DFT results

NaGdSe2 (R-3m) by r2SCAN meta-GGA => energy of formation -1.96 eV/atom